DFT results

Compound  Symmetry  Case  Functional  Calculated E_LUMO − E_HOMO [eV]
La7Rh3  P63mc, no. 186  substitutional Ir on the Rh site, 1 in every 12 substituted  HSE  0.000
lithium indium tungstate (LiInW2O8)  C2/c, no. 15  substitutional P on the O site (site 4 of 4), 1 in every 32 substituted  GGA-PBEsol  0.590